Ba$_{2}$CdO$_{3}$ [Pnma, No. 62] was studied in DFT-r2SCAN, where its harmonic mean of the directional hole effective masses equals 2.114 mₑ.

titanite-type CaSi2O5 [C2/c] was studied in BLYP (remark: doubtful), where its harmonic mean of the directional hole effective masses equals 2.537 mₑ.

CsAsF4 [C2] was studied in SCAN+rVV10 (remark: doubtful), where its harmonic mean of the directional hole effective masses equals 5.659 mₑ.

Within DFT-PBEsol, Sb2O3 [P63mc] (at 4 GPa) is found to have a harmonic mean of the directional hole effective masses of 0.802 mₑ.